Simulation summary

r²SCAN gives NpGaYO₆ in P3̄1c an E_above_hull of 53 meV/atom, an energy of cohesion of 6.12 eV/atom, a calculated density of 6.93 g/cm³ and a formation enthalpy with spin-orbit coupling of -3.002 eV/atom.
r²SCAN predicts that WTi₅C₅ in C2/m has a shear elastic modulus of 173 GPa, an E of 420 GPa, a transverse contraction ratio of 0.22, a calculated density of 6.63 g/cm³, an incompressibility K of 249 GPa and a universal anisotropy index A^U of 0.09.